According to r²SCAN+rVV10, monoclinic RbKGeS3 in C2/m, #12 has a hole effective mass along b of 1.9 m_e, a mh* (11° from c*) of 3.3 m_e and a hole band mass in a direction inclined at 11° to [100] of 10 m_e.
According to r²SCAN, orthorhombic HfCuAl in Imma, #74 has a stiffness coefficient c11 of 261 GPa, a stiffness coefficient c12 of 67.7 GPa, a stiffness coefficient c13 of 88.7 GPa, a stiffness coefficient c22 of 254 GPa, a stiffness coefficient c23 of 76.9 GPa and a stiffness coefficient c33 of 247 GPa.
At the r²SCAN+rVV10 shifted to the HSE06 gap level, tetragonal K4AgCl6 in P4/mnc, #128 shows a n(0) of 1.85, a high-frequency relative permittivity of 3.42, a refractive index at 589 nm of 2.18, a long-wavelength birefringence of 0.096, a Δn(589 nm) of 0.036 and an energy at which direct absorption first reaches 1 per micrometre of 1.41 eV.
According to r²SCAN, rhombohedral Bi2Cu4S5 in R-3m, #166 has a Bi 6s electron count per atom (filled states) of 2.0, a Bi 6s-band center vs. EF (occupied states) of -11.18 eV, a Bi 6p electron count per atom (filled states) of 2.4, a Cu 3d electron count per atom (filled states) of 9.6, a Cu 3d-band center vs. EF (occupied states) of -2.37 eV and a S 3p electron count per atom (filled states) of 4.8.
At the r²SCAN level, orthorhombic Pd2PtBi in Pmma, #51 shows an unscreened Drude plasma energy of 2.89 eV, a lowest of the three principal unscreened plasma energies of 2.62 eV, a lowest plasmon frequency of 18.12 eV, a plasmonic FOM (−Re ε/Im ε) at 633 nm of 0.23, a percentage of solar radiation absorbed by an opaque slab of 36 % and a luminous transmittance of a 10 nm thick film of 18 %.
At the r²SCAN+rVV10 level, monoclinic NpS3 in P2_1/m, #11 shows an incompressibility of 36 GPa.
According to r²SCAN, Sr5Mg4 in C2/m (remark: metallic, and in good metals electrons carry most of the heat) has a bulk modulus divided by modulus of rigidity of 2.55, a longitudinal acoustic velocity of 3.27 km s⁻¹, a transverse speed of sound of 1.66 km s⁻¹, a mean sound velocity vm of 1.86 km s⁻¹, a Debye temp. of 159 K and an amorphous limit of the lattice thermal conductivity of 0.30 W/(m·K).
According to r²SCAN, orthorhombic FeNiAl12 in Amm2, #38 has a distance between the nearest iron and aluminum atoms of 2.40 Å and a distance between the nearest nickel and aluminum atoms of 2.45 Å.
According to r²SCAN+rVV10, monoclinic Sc3In2Se6 in C2/m, #12 has a V/N of 25.2 Å³ per atom.
At the r²SCAN level, monoclinic Cu5Au6Ga in P2/m, #10 shows a 3d-projected local density of states at the Fermi level per eV per copper atom of 0.10, a 5d-projected local density of states at the Fermi level per eV per gold atom of 0.088, a 4s-projected local density of states at the Fermi level per eV per gallium atom of 0.12 and a 4p-projected local density of states at the Fermi level per eV per gallium atom of 0.42.
According to r²SCAN, YRh3SiB in P-6m2 has a CIE L* of 83, a redness (a*) of -5, a b* of 11 and a chroma in the CIE L*a*b* colour space of 12.
At the HSE level, K2TlCrI6 in R-3 shows a maximum magnitude of the atomic-sphere moment μ(Cr) of 3.23 Bohr magnetons.
According to r²SCAN, tetragonal La2Ir4Ge3As in P-4m2, #115 has a 4p-projected local density of states at the Fermi level per eV per arsenic atom of 0.13.
At the HSE level, monoclinic C6H6Br2Cl2CuN4 in P2_1/c, #14 shows a computed band-gap energy of 2.99 eV.
According to r²SCAN, Mn2Pd8Zn in C2/m has a maximum ρλ over the transport axes of 23.6 ×10⁻¹⁶ Ω m².
At the r²SCAN+U+rVV10 shifted to the HSE06 gap level, CdMn5Cl12 in C2/m shows a RI (λ = 589 nm, ⊥ ab plane) of 1.82, a na(589 nm) of 1.87 and a b-axis refractive index at 589 nm of 1.87.
At the r²SCAN level, Hf3Ru4Sb in R-3m shows a density of states at the Fermi level with spin-orbit coupling of 0.48 per eV per atom.
According to r²SCAN+rVV10, monoclinic C14H16MnN2O6 in P2_1/c, #14 has a Mn quadrupolar coupling magnitude of 8.01 MHz and a highest-frequency Mn NQR line of 2.18 MHz.
According to r²SCAN+rVV10, triclinic C11H11ClN2O3 in P-1, #2 has a stiffness coefficient c11 of 16.1 GPa, a stiffness coefficient c12 of 8.4 GPa, a stiffness coefficient c13 of 11.4 GPa, a stiffness coefficient c22 of 36.0 GPa, a stiffness coefficient c23 of 14.1 GPa and a stiffness coefficient c33 of 24.9 GPa.
At the r²SCAN+U level, monoclinic WO2F in C2/c, #15 shows an average Bader volume of W of 10.0 Å³, an average Bader volume of O of 15.7 Å³ and an average Bader volume of F of 14.3 Å³.
At the r²SCAN+rVV10 level, KNdGeS4 in P21 shows a stiffness coefficient c11 of 70.2 GPa, a stiffness coefficient c12 of 14.7 GPa, a stiffness coefficient c13 of 14.3 GPa, a stiffness coefficient c22 of 61.1 GPa, a stiffness coefficient c23 of 10.2 GPa and a stiffness coefficient c33 of 40.9 GPa.
At the r²SCAN level, cubic Fe15Rh in Pm-3m, #221 shows a minimum Fe–Fe interatomic distance of 2.47 Å and a distance between the nearest iron and rhodium atoms of 2.52 Å.
According to r²SCAN, monoclinic V2Ni8Ir in C2/m, #12 has a formation energy from the elements of -0.10 eV/atom.
At the r²SCAN level, rhombohedral KRuF6 in R-3m, #166 shows a K 3p electron count per atom (filled states) of 6.0, a band center ε_3p − E_VBM of occupied K states of -10.04 eV, a Ru 4d electron count per atom (filled states) of 5.2, a band center ε_4d − E_VBM of occupied Ru states of -4.11 eV, a F 2p electron count per atom (filled states) of 5.5 and a band center ε_2p − E_VBM of occupied F states of -2.81 eV.
According to r²SCAN, rhombohedral DyGa3 in R-3m, #166 has a DOS at EF of 0.27 per eV per atom.
According to r²SCAN, tetragonal Sc4MnAg3 in P4/mmm, #123 has a highest spin moment in any atom-centred sphere of 3.93 Bohr magnetons.
According to r²SCAN+U, trigonal KMnPuCl6 in P-31c, #163 has a distance between the nearest manganese and chlorine atoms of 2.56 Å, a distance between the nearest plutonium and chlorine atoms of 2.74 Å and a distance between the nearest potassium and chlorine atoms of 3.15 Å.
At the r²SCAN+U+rVV10 shifted to the HSE06 gap level, triclinic CoI2·2H2O in P-1, #2 shows a n(0) of 1.92, a high-frequency relative permittivity of 3.68, a refractive index at 589 nm of 1.98, a long-wavelength birefringence of 0.152, a Δn(589 nm) of 0.183 and an Abbe number (νd) of 20.
According to r²SCAN+rVV10 shifted to the HSE06 gap, MgAs2Te4 in R-3m has a n(0) of 4.87, a high-frequency relative permittivity of 23.7, a refractive index at 589 nm of 5.79, a long-wavelength birefringence of 0.469, a Δn(589 nm) of 0.575 and an energy at which direct absorption first reaches 1 per micrometre of 1.18 eV.
At the r²SCAN+rVV10 level, orthorhombic C12H6F2N2O4Zn in Fdd2, #43 shows an average Bader volume of Zn of 10.0 Å³, an average Bader volume of C of 9.0 Å³, an average Bader volume of O of 17.0 Å³, an average Bader volume of N of 14.2 Å³, an average Bader volume of H of 5.5 Å³ and an average Bader volume of F of 14.9 Å³.
According to r²SCAN, tetragonal CuAg3 in P4/nmm, #129 has a stiffness coefficient c11 of 153 GPa, a stiffness coefficient c12 of 82.0 GPa, a stiffness coefficient c13 of 105 GPa, a stiffness coefficient c33 of 127 GPa, a stiffness coefficient c44 of 50.0 GPa and a stiffness coefficient c66 of 28.1 GPa.
At the r²SCAN level, rhombohedral LaPd4In2Al in R-3m, #166 shows a formation energy from the elements of -0.75 eV/atom.